First-principles data

With r2SCAN+rVV10, we obtain for trigonal TaWC(11-20) surface (space group P3m1, #156) (9.2 Å thick) a calculated electronic band gap of 0.00 eV.

Calculations on AlIn2GaN4 (space group Pm) with revPBE yield an In$_{3}$GaN$_{4}$–Al$_{3}$GaN$_{4}$ mixing energy (Pm endmembers as reference) of 67.47 meV per atom.

With PET-OMAD-S (machine-learned potential), we obtain for a neutral Pt vacancy in BaPtP (space group P213) (24-atom cell, from the pure elements) a ΔE$_{f}$ of 1.82 eV.

With DFT (PBE), we obtain for monoclinic Mg$_{2}$Ti$_{3}$O$_{8}$(100) surface (space group C2/m, #12) (14.6 Å thick) a ⟨d$_{NN}$⟩ of 1.943 Å, a geometric slab thickness excluding atomic radii of 12.67 Å and a closest atom–atom distance of 1.879 Å.

Calculations on the (11-20) surface of AlB2-type ZrB2 (space group P6/mmm) (4.7 Å film) with DFT (r2SCAN) yield a vacuum work function of 3.99 eV. Measurements on ZrB2 (P6/mmm) find a work function of 3.69 eV (extrapolated to 0 K from linear high-temperature dependence).

With rev-vdW-DF2, we obtain for a 2D slab of Ti$_{2}$SnS$_{3}$Se$_{3}$ (remark: doubtful: the cell and its end members may not have kept one structure) an enthalpy of mixing from the two-dimensional end members TiSSe and SnSSe of the same structure type of 64.70 meV per atom.

Calculations on AgCu2Al3 (space group P2/m) with WC yield a DOS within ~0.4 eV of E$_{F}$ of 0.315 states/eV per atom.

Calculations on hexagonal HfZr(11-20) surface (space group P-6m2, #187) (4.8 Å thick) with DFT (PBEsol) yield a surface formation energy of 1.90 J/m².